Computed values

ωB97X-D3(BJ) gives gaseous ZrMe3⁻ (singlet, anion of: trimethylzirconium) a centre-to-ligand Zr–C distance of 2.252 angstrom, a smallest carbon–zirconium–carbon angle of 118 deg and a θ_max(C–Zr–C) of 119 deg.
r²SCAN predicts that H_O (one H on an O site) in amorphous In-Ga-Zn oxide with In:Ga:Zn = 2:3:1 (q = 0, d(H–Ga) = 1.63 Å, 2.00 Å, d_min(H···O) = 2.41 Å) (remark: a learned potential made the glass) has a Bader atomic charge of H of -0.46 e.
optB86b-vdW on r²SCAN geometries predicts that substitutional copper on the aluminum site in cubic Al3Sc (Pm-3m, no. 221) (chemical potentials bounded by the elemental phases or spontaneous vacancy formation, competing compounds not considered) (remark: not checked against measurements) has a defect formation energy of dissolved Cu, Al-rich chemical potentials, bulk Cu reference of 0.05 eV and a defect formation energy of dissolved Cu, Sc-rich chemical potentials, bulk Cu reference of -0.59 eV.
r²SCAN on HSE06 geometries predicts that the aluminum-nitrogen pair (Al(Zn)–N(O)) in monoclinic InGaZnO4 (P2/m, no. 10) (Ga and Zn ordered in rows, charge +1, spin 1/2, on the O site with 2 Ga and 2 Zn at a mean 2.03 Å, about Cs symmetry, nucleus: Zn with 4 O at 1.93 to 2.03 Å, 2.55 Å from the atom with the most spin) (remark: the isotropic part lacks core polarization) has a ⁶⁷Zn isotropic hyperfine interaction A_iso of -18.0 MHz and a ⁶⁷Zn anisotropic hyperfine constant b (A∥ = a + 2b) of 2.55 MHz.